Calculated properties

ordered PtS0.5Te1.5 [P3m1] by PBE+D3(BJ) => ΔH_f -0.4 eV atom⁻¹
La2O2Se (lanthanum oxyselenide) [P-3m1], (11-20) slab, 8.1 Å film by DFT (PBEsol) => surface formation energy 0.9 J m-2